DFT results

The (01-15) surface of delafossite AgScO2 (space group R-3m) (ending in half a plane of Ag over O, from the bulk band edges) was studied in HSE06 hybrid DFT, where its valence band maximum below the vacuum level equals 5.57 eV.
The (11-20) surface of DyCo(CN)6 (space group P63/mmc) (ending in 2 C over 2 N and DyCoC2N2, from the bulk band edges) was studied in HSE06 hybrid DFT (remark: 4f levels left out), where its valence band maximum below the vacuum level equals 7.59 eV.
The (001) surface of CuGaAl4Se8 (space group P-42m) (ending in half a plane of Cu over 2 Se, from the bulk band edges) was studied in r2SCAN meta-GGA, where its valence band maximum below the vacuum level equals 5.27 eV.
Within HSE06 hybrid DFT, the (001) surface plane of foordite tin niobate (O-terminated, with O and O beneath, from the bulk band edges) is found to have a valence band maximum below the vacuum level of 6.84 eV.